DFT-r2SCAN gives stannite Cu2CdSiTe4 a theoretical band gap of 0.75 eV.
DFT-r2SCAN gives TiWO5 [No. 31] (-0.5% (001) biaxial strain) a theoretical band gap of 1.42 eV.
HSE06@PBE gives SrCd3F8 [Pm-3m] (at 4 GPa) a theoretical band gap of 5.71 eV.
GW (G0W0 from PBE) gives ordered Li3P0.5As0.5 [No. 187] a theoretical band gap of 1.37 eV.